Rb2UNp2Te6 (rubidium uranium neptunium telluride) [C2/m, No. 12] | r2SCAN+rVV10 | formation enthalpy: -1.29 eV atom⁻¹
Sr5Mo2P7 (strontium molybdenum phosphide) [P-1, No. 2] | r2SCAN+rVV10 | m*_h (24° off [111]): 1.8 m_e | hole effective mass at 13° from the b axis: 2.8 m_e | m*_h (19° off [1−1−1]): 3.5 m_e
Ti4ZnPN2 [P-6m2] | r2SCAN | formation enthalpy: -1.34 eV atom⁻¹
Y4P3Te [P63/mmc] | r2SCAN | bulk modulus K: 84 GPa
Hf2V4Cu3C3 (hafnium vanadium copper carbide) [C2/c, No. 15] | r2SCAN | ρλ along the worst axis: 18.9 ×10⁻¹⁶ Ω m²
Ra4Cu2Sc2O9 (radium copper scandium oxide) [Fmmm, No. 69] | HSE06 | largest sphere-integrated Cu moment magnitude: 0.54 μ_B
MnPd6Ge (manganese palladium germanide) [P4/mmm, No. 123] | r2SCAN | Ge NQCC (absolute value): 3.75 MHz | highest NQR transition frequency for Ge: 0.625 MHz
KDySe2O8 [P-3, No. 147] | r2SCAN shifted to the HSE06 gap (remark: 4f levels left out) | direct absorption onset at α = 1 μm⁻¹: 6.60 eV | calculated blueshift of the absorption onset from the bandgap: 0.55 eV | direct absorption onset at α = 10 μm⁻¹: 7.09 eV | optical absorption coefficient for vertical transitions at a wavelength of 589 nm: 0.00 per μm | photovoltaic efficiency limit of a 0.5 μm film from direct optical transitions: 0.0 %
Ni-Pt compound Ni2Pt [P-1, No. 2] | r2SCAN | net magnetization: 0.62 T | spin polarization ratio at the Fermi level: -75 %
Tl3Zn2CrF9 [C2/m] | r2SCAN+U | magnitude of m_s(Cr) with SOC: 3.14 μ_B | net spin moment with SOC: 4.00 μB per formula unit
Sr-Cu-Ag compound Sr6CuAg2 [C2/m, No. 12] | r2SCAN | imaginary dielectric function ε_2 (interband only) at 3 eV: 3.0 | imaginary dielectric function ε_2 (interband only) at 5 eV: 2.0
Zr-Ga-Al compound Zr2Ga2Al [Fdd2, No. 43] | r2SCAN (remark: metallic, and in good metals electrons carry most of the heat) | ratio of bulk modulus to shear modulus: 1.55 | P-wave velocity V_P: 5.96 km s⁻¹ | transverse speed of sound: 3.51 km s⁻¹ | mean acoustic wave velocity: 3.89 km s⁻¹ | Debye temperature (Θ_D): 441 K | κ_ph,min: 1.0 W m⁻¹ K⁻¹